Simulation summary

SrMg2SbBi in P3m1 by r²SCAN -> electron effective mass m* 0.31 m_0
FrScS2 in P63/mmc by SG4 -> electron effective mass m* 0.49 m_0
CsZnTlCl4 in I4mm by rMS-RPBEl -> electron effective mass m* 0.90 m_0
MgCd2ZnTe4 in Amm2 by r²SCAN -> electron effective mass m* 0.12 m_0
NaLiK2S2 in C2 by r²SCAN -> electron effective mass m* 0.34 m_0
SnGe3STe3 in Pm by HSE06 (remark: doubtful) -> electron effective mass m* 0.19 m_0
Mg2Zn5STe6 in R3m by r²SCAN -> electron effective mass m* 0.24 m_0
Ce2N2Te in P-3m1 by MGGAC -> electron effective mass m* 2.29 m_0
La4S2TeSeH4 in C2/m by r²SCAN -> electron effective mass m* 0.42 m_0
MgHg3Se4 in P-43m by MGGAC -> electron effective mass m* 0.11 m_0
TiSiC2 in P3m1 by GLLB-SC (remark: doubtful) -> electron effective mass m* 0.37 m_0
Bi3InSe3Te3 in R3m by vdW-DF-cx -> electron effective mass m* 0.19 m_0
PN2F5 in P1 by rVV10 -> electron effective mass m* 2.14 m_0
KBaSeCl in P4/mmm by LDA -> electron effective mass m* 0.41 m_0
AlB7P8 in P3m1 by PBEsol -> electron effective mass m* 0.33 m_0
Ti4Pt4Sn3Si in Amm2 by r²SCAN (remark: doubtful) -> electron effective mass m* 0.68 m_0
LiTaOsGe in F-43m by r²SCAN -> electron effective mass m* 0.37 m_0
LaAuOSe in P4/nmm by r2SCAN+D3(BJ) -> electron effective mass m* 0.24 m_0
CdZn4S4Se in I-4m2 by PBEsol -> electron effective mass m* 0.14 m_0
MgZn2SSe2 in I-4m2 by PBEsol+D3(BJ) -> electron effective mass m* 0.14 m_0
ZnCdAl2As2O2 in P21 by PBEsol -> electron effective mass m* 0.10 m_0
PbHg3S4 in I-42m by r²SCAN -> electron effective mass m* 0.82 m_0
Na2RaSiS4 in I-42m by OFR2 -> electron effective mass m* 0.49 m_0
Ca2La2CuAgP4 in Cm by HSE12 (remark: doubtful) -> electron effective mass m* 0.57 m_0
Ag2HgSiSeTe3 in Cm by SG4 (remark: doubtful: the gap is so narrow that the bands may be inverted) -> electron effective mass m* 0.16 m_0
Fr4CuBr3 in Cmmm by r²SCAN -> electron effective mass m* 0.55 m_0
Sr2LaNbO6 in R-3 by PBEsol -> electron effective mass m* 0.85 m_0
CsTaF6 in Fm-3m by TM (remark: doubtful) -> electron effective mass m* 7.52 m_0
Ga2TeS in C2/m by SCAN+rVV10 -> electron effective mass m* 0.30 m_0
Ga2Al4P3As3 in Pmm2 by TASK (remark: doubtful) -> electron effective mass m* 0.36 m_0
Cd2HgZnS3Se in Pm by TASK -> electron effective mass m* 0.18 m_0
BaBePH in P3m1 by TASK -> electron effective mass m* 0.76 m_0